compound	case	method	remark	isotropic ⁶⁹Ga hyperfine coupling a [MHz]	axial ⁶⁹Ga hyperfine coupling b (A∥ = a + 2b) [MHz]
wurtzite gallium mononitride	(V_Ga–V_N) defect complex, charge +2, spin 1, about Cs symmetry, nucleus: Ga with 4 N at 1.89 to 1.98 Å, 3.29 Å from the atom with the most spin, mean of 2 alike	PBEsol on HSE06 geometries	the isotropic part lacks core polarization	-18.4	0.71